Calculated properties

| compound | space group | system | functional | remark | result |
|---|---|---|---|---|---|
| Mg-In-Zr-Cu compound MgInZr$_{8}$Cu$_{2}$ | I4/mmm, tetragonal | - | DFT (PBEsol) | - | mean atomic volume 20.3 A^3/atom |
| iridium germanide IrGe | Pnma, orthorhombic | keeping the IrSi lattice | rSCAN | - | near-Fermi-level density of states (DOS, window half-width ≈ 0.2 eV) 0.411 states/eV per atom |
| SrPb5Si2Cl4 | C2/m | - | r2SCAN+SOC | doubtful: it includes the strain energy of another functional's geometry | formation energy -0.71 eV/atom |
| K2Ag2TiS4 | C222 | - | DFT-LDA | - | formation energy -1.11 eV/atom |
| GeSi$_{8}$C | R3m, rhombohedral | at 8 gigapascals | revTPSS | - | near-Fermi-level density of states (DOS, window half-width ≈ 0.2 eV) 0.085 states/eV per atom |
| niobium nickel silicide Nb$_{2}$NiSi$_{2}$ | P4/mbm, tetragonal | - | HSE06 hybrid DFT | - | calculated E$_{gap}$ 0.00 eV |
| HBiS$_{2}$ | C2/m, monoclinic | - | HSE06+D3(BJ) | - | mean atomic volume 22.2 A^3/atom |
| La2PtCu | Amm2 | - | DFT (PBEsol) | - | formation energy -0.63 eV/atom |
| GeSiO4 | Cmmm | - | GAM | - | calculated smallest valence-to-conduction band gap at the same k-point 2.835 eV |
| lanthanum zirconium germanide LaZrGe | Fmmm, orthorhombic | - | HSE12s | - | mean atomic volume 25.7 A^3/atom |
| In$_{5}$Sb$_{3}$Se$_{3}$ | Pmm2, orthorhombic | - | DFT-LDA | - | formation energy -0.21 eV/atom |
| manganese nitride Mn$_{3}$N | P6$_{3}$22, hexagonal | - | r2SCAN meta-GGA | not the ground state | net magnetization 2.30 μB per atom |
| ordered AlAs$_{0.25}$Sb$_{0.75}$ | Pmm2, orthorhombic | - | HSE06 hybrid DFT | - | formation energy -0.35 eV/atom |
| Pb$_{3}$Se$_{2}$Te | P2$_{1}$/m, monoclinic | - | MACE-MPA-0 (machine-learned potential) | - | mean atomic volume 31.9 A^3/atom |
| GaAl3N3As | P3m1 | -2.4% biaxial strain in the (0001) plane, other dimensions held | HSE06 hybrid DFT | doubtful | E$_{strain}$ 16.87 meV atom⁻¹ |
| RbBrF2 | P63/mmc | +2% biaxial strain in the (0001) plane | DFT-LDA | without LO-TO splitting | highest-frequency Γ mode without LO–TO splitting 527 cm⁻¹ |